Calculated properties

We ran r2SCAN-L on SnGeSeTe [Pmmm] (at a pressure of 2 GPa) and found that its calculated band gap Eg is 0.00 eV.
We ran TM on Mn₂VSi [P4/mmm] and found that its calculated band gap Eg is 0.00 eV.
We ran BLYP+D3 on Sr₂CaNBi [P4/mmm] (remark: doubtful: the gap is so narrow that the bands may be crossed or inverted) and found that its calculated band gap Eg is 0.11 eV.
When InAg₄Au [Cmmm] is calculated with HSEsol, the calculated band gap Eg is 0.00 eV.
When BiSrO₃ [C2/m] is calculated with TASK, the calculated band gap Eg is 0.73 eV.
We ran SCAN+rVV10 on CH7N7O4 [Pc] (at 4.5 GPa) and found that its calculated band gap Eg is 1.64 eV.
We ran PBEsol on kyanite (Al2SiO5) [P-1] (-3.6% biaxial strain in the (100) plane) and found that its calculated band gap Eg is 5.91 eV. Experimentally, unstrained Al2SiO5 (kyanite, P-1) has a band gap of 9.4 eV (300 K, normal-incidence specular reflectance).
We ran LDA on Ni2AgIn2 [P3m1] and found that its calculated band gap Eg is 0.00 eV.
When β-chromium(III) phosphate ((110)-layered antiferromagnetic order) is calculated with PBEsol, the calculated band gap Eg is 1.23 eV.
We ran HSE06 on CdCaOS [P6₃mc] (+1.5% [0001] uniaxial strain) and found that its calculated band gap Eg is 2.74 eV.
When As₂O₃ (arsenic(III) oxide) [P6₃mc] (at a pressure of 12 GPa) is calculated with PBEsol, the calculated band gap Eg is 1.25 eV. In the lab, As2O3 (phase not stated) at ambient pressure shows a band gap of 4.0 eV (approximate value).
We ran HSE06 on Ti₄MgCaO₈ [Amm2] (remark: doubtful) and found that its calculated band gap Eg is 0.83 eV.